| crystal | space group | functional | remark | TO phonon at Γ [cm⁻¹] | lab value |
|---|---|---|---|---|---|
| RbFeMo$_2$O$_8$ | P$\bar{3}$m1 | PBE | the highest polar mode's | 926 | - |
| HgCl | I4/mmm | r²SCAN0 | the highest polar mode's | 245 | - |
| rocksalt PbS | - | revTPSS | - | 74.0 | zone-centre TO phonon 65 cm⁻¹ (cubic) |
| cubic SrF$_2$ | - | BEEF-vdW | - | 187 | zone-centre TO phonon 224 cm⁻¹ (fluorite, 100 K) |